Calculated properties

Rb2MgU2Se6 (C2/m); r2SCAN+rVV10; Rb 4p electron count per atom (filled states): 6.0; occupied Rb 4p band center relative to the Fermi level: -11.71 eV; U 6d electron count per atom (filled states): 2.4; U 5f electron count per atom (filled states): 2.9; occupied U 5f band center relative to the Fermi level: -1.07 eV; Se 4p electron count per atom (filled states): 4.7
BiTe3Y (P21/m); r2SCAN+rVV10; Y 4d electron count per atom (filled states): 1.8; Bi 6s electron count per atom (filled states): 2.0; occupied Bi 6s band centre relative to the VBM: -10.57 eV; Bi 6p electron count per atom (filled states): 2.5; Te 5s electron count per atom (filled states): 1.8; occupied Te 5s band centre relative to the VBM: -10.30 eV
Bi2EuS4 (Pnma); r2SCAN; Eu 5d electron count per atom (filled states): 1.4; Eu 4f electron count per atom (filled states): 6.9; occupied Eu 4f band centre relative to the VBM: -0.11 eV; Bi 6s electron count per atom (filled states): 1.9; occupied Bi 6s band centre relative to the VBM: -11.46 eV; Bi 6p electron count per atom (filled states): 2.1
La6C2NF3 (C2/m); r2SCAN; N 2p electron count per atom (filled states): 3.9; occupied N 2p band center relative to the Fermi level: -3.20 eV; F 2p electron count per atom (filled states): 5.5; occupied F 2p band center relative to the Fermi level: -7.94 eV
C10H8Br2CdCl2N2 (P21/c); r2SCAN+rVV10; N 2p electron count per atom (filled states): 3.6; occupied N 2p band centre relative to the VBM: -4.36 eV; H 1s electron count per atom (filled states): 0.7; occupied H 1s band centre relative to the VBM: -6.10 eV; Cd 4d electron count per atom (filled states): 10; occupied Cd 4d band centre relative to the VBM: -6.84 eV
InO3P (P-421c); r2SCAN+rVV10; O 2p electron count per atom (filled states): 4.9; occupied O 2p band centre relative to the VBM: -4.98 eV
Mn2NP2Sr2 (C2/m); r2SCAN; Mn 3d electron count per atom (filled states): 5.6; occupied Mn 3d band center relative to the Fermi level: -2.74 eV; P 3p electron count per atom (filled states): 4.4; occupied P 3p band center relative to the Fermi level: -2.90 eV; N 2p electron count per atom (filled states): 4.5; occupied N 2p band center relative to the Fermi level: -3.24 eV
AuEuIn (Pnma); r2SCAN; In 5s electron count per atom (filled states): 1.2; occupied In 5s band center relative to the Fermi level: -5.70 eV; In 5p electron count per atom (filled states): 2.2; occupied In 5p band center relative to the Fermi level: -2.49 eV
Cu2OSc6 (P21/c); r2SCAN; Sc 3d electron count per atom (filled states): 1.9; occupied Sc 3d band center relative to the Fermi level: -1.49 eV; Cu 3d electron count per atom (filled states): 9.6; occupied Cu 3d band center relative to the Fermi level: -3.58 eV; O 2p electron count per atom (filled states): 5.0; occupied O 2p band center relative to the Fermi level: -6.84 eV
Cl6Cu2NiRb2 (P-1); r2SCAN+U+rVV10; Cl 3p electron count per atom (filled states): 5.6; occupied Cl 3p band centre relative to the VBM: -3.76 eV
CaHfAsP (R3m); r2SCAN; Hf 5d electron count per atom (filled states): 2.8; As 4s electron count per atom (filled states): 1.6; occupied As 4s band center relative to the Fermi level: -10.61 eV; As 4p electron count per atom (filled states): 4.3; occupied As 4p band center relative to the Fermi level: -2.47 eV; P 3p electron count per atom (filled states): 4.3
RhPtZn3Sn2 (P63/mmc); r2SCAN; Sn 5s electron count per atom (filled states): 1.5; occupied Sn 5s band center relative to the Fermi level: -7.64 eV; Sn 5p electron count per atom (filled states): 2.9; occupied Sn 5p band center relative to the Fermi level: -3.49 eV